Computed values

1. Ta2W5 (R-3m, no. 166): EAM (force field) bulk modulus 273 GPa
2. KIF2 (P63/mmc), -1.5% biaxial strain in the (10-10) plane: WC volume 25.3 Å³ per atom
3. Au2InAlS2Se2 (C2, no. 5): r²SCAN hole mass (harmonic mean over directions) 1.136 m_e
4. ordered Ba0.5Sr0.5Ni2 (Immm, no. 71): r2SCAN+rVV10 volume 20.3 Å³ per atom
5. Ca2AgO6I (R3, no. 146), +4.5% strain along [1-100], no Poisson relaxation: GGA-PBEsol energy relative to the unstrained cell 13.81 meV/atom, uniaxial stress, positive in tension 6.670 GPa
6. CsRbCaH4 (I4mm): PBEsol+D3(BJ) calculated band gap 2.84 eV
7. Ba2SrZnS4 (P2/m, no. 10): GGA-PBEsol energy of formation -1.61 eV per atom
8. Ru2Pt (P-6m2): HSE lowest optical phonon at the zone centre (negative if imaginary) 59.50 cm⁻¹
9. Ba4N2HI (R-3m, no. 166), [0001] axis strained uniaxially by +0.75%: r2SCANh calculated smallest direct gap 2.041 eV
10. AlB2P2As (Imm2): N12 lowest optical phonon at the zone centre (negative if imaginary) 113.0 cm⁻¹
11. PbHg3ZnTe5 (R3m, no. 160): PET-OMAD-S (machine-learned potential) energy of formation -0.16 eV per atom
12. La2PtAl3 (R-3m): optB88-vdW calculated band gap 0.00 eV
13. VIr (Pmma, no. 51): r²SCAN density 14.78 g/cm³, mean distance to the nearest neighbour 2.618 Å, lattice constant a 4.316 Å, lattice constant b 2.733 Å, lattice constant c 4.633 Å, mean distance from the V site to its 12 nearest neighbours 2.685 Å
14. CaPdCuP2 (I-4m2): HSE calculated band gap 0.00 eV
15. CdHg2ZnS3Se (Pm, no. 6): HSE calculated band gap 1.10 eV
16. YCO (C2/m, no. 12): r²SCAN volume 14.2 Å³ per atom